Computed values

Q: What does r²SCAN + T-matrix and Boltzmann transport give for Ir_Al in alpha-Al2O3 (charge state 0, defect concentration 1×10²⁰ cm⁻³, orientational average) (remark: this method missed its lab check)?
A: The lattice thermal conductivity at 300 K (with only the defect's mass change) is 27.7 W/(m K) and the lattice thermal conductivity at 300 K (with only the defect's force-constant change) is 35.7 W/(m K).